First-principles data

- WSeO6 in P4/mmm, No. 123: r²SCAN DOS within ~0.2 eV of EF 0.415 states/eV per atom
- BiRuO3 in R3c, +2.25% shear strain between [0001] and [1-100]: GGA-PBEsol DOS within ~0.2 eV of EF 0.620 states/eV per atom, energy difference ΔE with respect to the unstrained lattice 1.634 meV per atom, shear stress σs 1.978 GPa
- TiPtIr2Si4 (titanium platinum iridium silicide) in Pm, No. 6: r²SCAN DOS within ~0.2 eV of EF 0.395 states/eV per atom
- Co3PdGeSi3 in Pm: GGA-PBE DOS within ~0.2 eV of EF 0.336 states/eV per atom
- B1 gallium monoarsenide: LDA DOS within ~0.2 eV of EF 0.535 states/eV per atom, average Fermi velocity 9.790 10⁵ m/s, total energy per atom referenced to the zinc-blende (B3) structure 253.8 meV per atom
- intermetallic WTaCo6 in P-6m2, No. 187, under an applied pressure of 20 GPa: GGA-PBE DOS within ~0.2 eV of EF 0.935 states/eV per atom
- Cr3GaN (chromium gallium nitride) in Pm-3m, No. 221, same cell size and shape as Co3GaN: LAK DOS within ~0.2 eV of EF 0.556 states/eV per atom, degree of spin polarisation around EF -29.81 %, largest atomic spin magnetic moment 2.210 Bohr magnetons
- VGeGa in Fdd2, No. 43, same cell size and shape as VGeSi: AM05 DOS within ~0.2 eV of EF 0.419 states/eV per atom
- TaW2Mo2C5 in P3m1: WC DOS within ~0.2 eV of EF 0.287 states/eV per atom
- Nb4TaCN4 in P-6m2, No. 187: r²SCAN DOS within ~0.2 eV of EF 0.282 states/eV per atom
- T′-lanthanum copper oxide in I4/mmm, No. 139, same cell size and shape as La2PdO4: WC (remark: doubtful) DOS within ~0.2 eV of EF 0.197 states/eV per atom
- intermetallic LaTiAl4 in P6/mmm, No. 191, +3% uniaxial strain parallel to [11-20]: rev-vdW-DF2 DOS within ~0.2 eV of EF 0.667 states/eV per atom, energy difference ΔE with respect to the unstrained lattice 6.988 meV per atom, uniaxial tensile stress (negative in compression) 3.717 GPa
- CdSnSSe in P4/mmm: GGA-PBEsol DOS within ~0.2 eV of EF 0.187 states/eV per atom, average Fermi velocity 7.425 10⁵ m/s
- MgFeO3 (magnesium iron oxide) in R-3, No. 148, biaxial ε∥ = +4.5%, (0001) plane: r²SCAN+rVV10 DOS within ~0.2 eV of EF 0.954 states/eV per atom, degree of spin polarisation around EF -15.57 %, largest atomic spin magnetic moment 2.457 Bohr magnetons
- VSnS4 (vanadium tin sulfide), two-dimensional structure: LDA DOS within ~0.2 eV of EF 0.534 states/eV per atom, degree of spin polarisation around EF 2.84 %, largest atomic spin magnetic moment 0.114 Bohr magnetons
- WTi2Se6 in C2/m: rVV10 DOS within ~0.2 eV of EF 0.578 states/eV per atom
- rock-salt InN in Fm-3m: GGA-PBE (remark: doubtful) DOS within ~0.2 eV of EF 0.015 states/eV per atom
- intermetallic CoNi2TiAl4 in Pmmm, No. 47, same cell size and shape as CoNi2CuAl4: SCAN DOS within ~0.2 eV of EF 0.590 states/eV per atom
- VWSe4 in P-6m2: GGA-PBE DOS within ~0.2 eV of EF 0.211 states/eV per atom, degree of spin polarisation around EF -34.11 %, largest atomic spin magnetic moment 1.112 Bohr magnetons
- intermetallic Fe2Co3Pt3 in P4mm, No. 99, same cell size and shape as Fe2Co3Ni3: GGA-PBE DOS within ~0.2 eV of EF 0.865 states/eV per atom, degree of spin polarisation around EF 0.64 %, largest atomic spin magnetic moment 2.587 Bohr magnetons
- L12 Zn3Nb in Pm-3m, No. 221: GGA-PBE DOS within ~0.2 eV of EF 0.341 states/eV per atom, average Fermi velocity 5.538 10⁵ m/s, Voigt–Reuss–Hill shear modulus 87.07 GPa, aggregate Young's modulus Y (VRH) 216.1 GPa, elastic stiffness coefficient c11 221.1 GPa, elastic stiffness coefficient c12 97.91 GPa
- KLaPt2Sb2 (potassium lanthanum platinum antimonide) in Pmm2, No. 25, (001)-plane biaxial strain: -1.5%, cell clamped out of plane: GGA-PBE DOS within ~0.2 eV of EF 0.548 states/eV per atom, energy difference ΔE with respect to the unstrained lattice 5.206 meV per atom, average in-plane normal stress (+ tensile, − compressive) -2.113 GPa
- Mn6SiSnC2 in P4/mmm, No. 123, (001)-plane biaxial strain: +2.4%, cell clamped out of plane: GGA-PBEsol DOS within ~0.2 eV of EF 0.751 states/eV per atom, degree of spin polarisation around EF -36.44 %, largest atomic spin magnetic moment 1.078 Bohr magnetons, average in-plane normal stress (+ tensile, − compressive) 12.90 GPa
- Fe2PBr in R-3m, No. 166: GGA-PBE (remark: doubtful) DOS within ~0.2 eV of EF 0.720 states/eV per atom, degree of spin polarisation around EF -41.35 %